With r2SCAN, we obtain for K₂Sn(NH₂)₆ in R3̄ a minimum N–H interatomic distance of 1.02 Å, a minimum Sn–N interatomic distance of 2.19 Å and a minimum K–N interatomic distance of 2.85 Å. With r2SCAN, we obtain for CaAgAuZn₂ in Imm2 a ρλ along the worst axis of 13.3 ×10⁻¹⁶ Ω m². Calculations on Sr₂MgPd₄As₃ in P4̄m2 with r2SCAN yield an absorption cross section per particle volume (C_abs/V) for a small sphere immersed in water, 400 to 700 nm of 27 μm²/μm³ and an absorption cross section per particle volume (C_abs/V) for a small sphere immersed in water, 700 to 1350 nm of 8.6 μm²/μm³. With r2SCAN, we obtain for GaMo4Se8 in R3m a conduction-band effective mass of 11.00 m0. Calculations on Ca3EuN2I2 in P3m1 with r2SCAN yield a conduction-band effective mass of 1.00 m0. With r2SCAN, we obtain for La₂Rh₄GaSi₃ in P4̄m2 a magnitude of the Ga quadrupole coupling constant of 9.70 MHz and a frequency of the uppermost Ga NQR line of 4.85 MHz. With r²SCAN+rVV10, we obtain for CdGa2Se2S2 in C2 a calculated E_g of 2.26 eV. In the lab, CdGa2Se2S2 (phase not stated) shows a band gap of 2.67 eV (300 K, direct, absorption). With r2SCAN, we obtain for In₂Ga₆Al in Cmmm an absorption cross section per particle volume (C_abs/V) for a small sphere immersed in water, 400 to 700 nm of 4.5 μm²/μm³ and an absorption cross section per particle volume (C_abs/V) for a small sphere immersed in water, 700 to 1350 nm of 1.4 μm²/μm³.